[GGA-PBEsol] In2B2N2SbAs (space group #160), superlattice with a 1 + 1 repeat: density = 6.206 g/cm³, mean distance to the nearest neighbour = 1.859 Å, lattice constant a = 3.536 Å, lattice constant c = 35.28 Å, mean distance from Sb to its 3 nearest neighbours = 2.255 Å, mean distance from As to its 3 nearest neighbours = 2.175 Å
[GGA-PBE] cubic perovskite HgCsF3 (space group #221): density = 6.355 g/cm³, mean distance to the nearest neighbour = 2.530 Å, lattice constant a = 4.673 Å, mean distance from Hg to its 6 nearest neighbours = 2.336 Å; vs expt.: a = 4.57 Å (cubic perovskite)
[GGA-PBE] ZnCCo3 (space group Pm-3m): density = 8.113 g/cm³, mean distance to the nearest neighbour = 2.021 Å, lattice constant a = 3.733 Å, mean distance from Co to its 2 nearest neighbours = 1.867 Å
[r²SCAN] AlScLa2O6 (space group #123), superlattice with a 1 + 1 repeat: density = 6.126 g/cm³, mean distance to the nearest neighbour = 2.075 Å, lattice constant a = 3.946 Å, lattice constant c = 7.758 Å, mean distance from Al to its 6 nearest neighbours = 1.920 Å, mean distance from Sc to its 6 nearest neighbours = 2.004 Å
[r²SCAN] Na2TaNbO6 (space group Pmm2), 2 + 2 superlattice: density = 5.580 g/cm³, mean distance to the nearest neighbour = 2.032 Å, lattice constant a = 3.928 Å, lattice constant b = 5.590 Å, lattice constant c = 11.27 Å, mean distance from Nb to its 6 nearest neighbours = 1.983 Å
[GGA-PBEsol] wurtzite mercuric selenide: density = 7.980 g/cm³, mean distance to the nearest neighbour = 2.661 Å, lattice constant a = 4.348 Å, lattice constant c = 7.106 Å, mean distance from Hg to its 4 nearest neighbours = 2.663 Å; vs expt.: HgSe (cubic, F-43m): density = 8.21 g/cm³ (298 K)
[GGA-PBEsol] Al3P2As (space group #8): density = 2.837 g/cm³, mean distance to the nearest neighbour = 2.382 Å, lattice constant a = 20.31 Å, lattice constant b = 3.912 Å, lattice constant c = 6.419 Å, β of the conventional cell = 90.00 °
[PBE+D3(BJ)] BeBrCl (space group #49), superlattice with a 2 + 2 repeat: density = 2.835 g/cm³, mean distance to the nearest neighbour = 2.108 Å, lattice constant a = 5.402 Å, lattice constant b = 10.13 Å, lattice constant c = 5.325 Å, mean distance from Br to its 2 nearest neighbours = 2.180 Å